First-principles data

At the LAK on r2SCAN geometries level, an O atom (neighbours Ga at 1.98 Å (which has 5 O), Ga at 2.05 Å (4 O), In at 2.08 Å (3 O); 2.33 Å from the defect) at an O vacancy with one H 2.5 Å away (charge 0; as H on metal; the missing O was bonded to 1 In, 1 Ga and 1 Zn; the metals nearest to the vacant site are In at 2.0 Å, Zn at 2.2 Å, In at 2.6 Å, Ga at 3.1 Å and Zn at 3.1 Å) in amorphous InGaZnO4 of low density (5.24 g/cm³) (remark: not checked against measurements; a learned potential made the glass; this form is never the stable one in HSE06) shows an A_iso(¹⁷O) of -22.4 MHz, a principal value of A(¹⁷O) with the smallest magnitude of -11.7 MHz, a ¹⁷O HFC tensor principal value of intermediate magnitude of -12.1 MHz and a principal ¹⁷O hyperfine coupling constant of largest magnitude of -43.5 MHz.

According to HSE06 on r2SCAN geometries, an O atom (neighbours Zn at 1.90 Å (which has 2 O), Ga at 1.97 Å (5 O), Zn at 2.07 Å (3 O), Zn at 2.16 Å (5 O); 2.45 Å from the defect) at an O vacancy with one H 3.4 Å away (charge 0; as H on metal; the missing O was bonded to 1 Ga and 3 Zn; the metals nearest to the vacant site are Zn at 1.8 Å, Ga at 1.8 Å, Zn at 2.9 Å, Zn at 3.4 Å and Zn at 3.4 Å) in amorphous multicomponent oxide with In, Ga and Zn cations in a mole ratio of 1:1:2 (remark: not checked against measurements; a learned potential made the glass; this form is never the stable one in HSE06) has an A_iso(¹⁷O) of -34.9 MHz, a principal value of A(¹⁷O) with the smallest magnitude of -26.1 MHz, a ¹⁷O HFC tensor principal value of intermediate magnitude of -26.4 MHz and a principal ¹⁷O hyperfine coupling constant of largest magnitude of -52.1 MHz.